formula  symmetry  system  functional  remark  result
Zr2CoSb  P21/m  -  PBEsol+DMFT  -  computed energy band gap 0.00 eV
Bi3CuAuCo  P-3m1, no. 164  -  PET-MAD-S 1.6 (machine-learned potential)  -  mean atomic volume 21.8 A^3/atom
BaPb2Te3  P-3m1  -1% biaxial strain in the (0001) plane  r²SCAN  -  electron band mass 0.21 m₀
SnIrRuMg  F-43m, no. 216  -  DFT-LDA  -  N(E) within ~0.2 eV of EF 0.370 states/eV per atom; mean magnitude of the group velocity on the Fermi surface 6.893 10⁵ m/s
MoHfSnS6  P3m1, no. 156  -  HSE  doubtful: it includes the strain energy of another functional's geometry  ΔHf -0.82 eV atom⁻¹
Ru4MoTi5  P4/mmm, no. 123  strained +4.5% in shear between [001] and [110]  MACE-MPA-0 (machine-learned potential)  -  energy difference ΔE with respect to the unstrained lattice 6.415 meV/atom; shear stress σs 3.116 GPa
Ga5N2PSb2  R3m, no. 160  under an applied pressure of 7.5 GPa  GGA-PBEsol  -  N(E) within ~0.2 eV of EF 0.273 states/eV per atom
TaB  Pnma  -  GGA-PBEsol  -  N(E) within ~0.2 eV of EF 0.189 states/eV per atom; isotropic shear modulus μ (Hill approximation) 226.2 GPa; Hill-averaged Young's modulus 543.2 GPa; νH 0.201; longitudinal wave speed cL in a polycrystal 6.494 km/s; polycrystalline transverse sound velocity 3.974 km/s